r2SCAN gives SrSi4O9 (space group C2/m) an energy of formation of -3.08 eV per atom.
r2SCAN gives TiTaFeCoAs2 (space group Pmm2) an energy of formation of -0.61 eV per atom.
r²SCAN+rVV10 predicts that Ag2Pt3HfSe6 (space group P-3m1) has an energy of formation of -0.61 eV per atom.
HSE06 predicts that AgCu3O4 (space group P2/m) has an energy of formation of -0.49 eV per atom.
r2SCAN predicts that K2Th2Se5 (space group Cmc21) has an energy of formation of -1.88 eV per atom.
HSE06 gives YAsO3 (space group Pnma) an energy of formation of -2.46 eV per atom.
Experiment gives Na2SO4 (orthorhombic, Fddd) a formation enthalpy of -1387.1 kJ/mol (298 K). r2SCAN gives disodium sulfate (Na2SO4) (space group Fddd) an energy of formation of -1.97 eV per atom.
r²SCAN+rVV10 gives GeAs2Te5 (space group Pnma) an energy of formation of 0.06 eV per atom.
r²SCAN+rVV10 gives Pa2GeSe (space group I41/amd) an energy of formation of -0.98 eV per atom.
r2SCAN gives Mg5Ag (space group P-6m2) an energy of formation of -0.03 eV per atom.
r²SCAN+U gives Ni5O6 (space group C2/m) an energy of formation of -1.08 eV per atom.
r²SCAN+rVV10 predicts that Pd9S (space group I4/mmm) (ISPIN = 1) has an energy of formation of -0.05 eV per atom.
r2SCAN predicts that TiTa2Tl (space group P4/nmm) has an energy of formation of 0.09 eV per atom.
PBEsol gives Li4Ta3Mo4Re3N16 (space group Amm2) an energy of formation of -0.87 eV per atom.
HSE06 gives PdTi8Sn15O48 (space group Cmm2) an energy of formation of -2.09 eV per atom.
r2SCAN gives Sr4Ag7S8 (space group P3m1) an energy of formation of -1.06 eV per atom.